Ba4CaTe5 in R-3m, -1.5% biaxial strain in the (0001) plane
functional: HSE
calculated Eg (direct): 2.708 eV
strain energy: 3.160 meV atom⁻¹
mean in-plane normal stress in the tension-positive convention: -0.748 GPa